| Crystal | Symmetry | Theory | Average Sb-site bond length (7 nearest neighbors) [Å] |
|---|---|---|---|
| Ga1 Na1 Sb1 | C2/m | DFT (PBEsol) | 2.972 |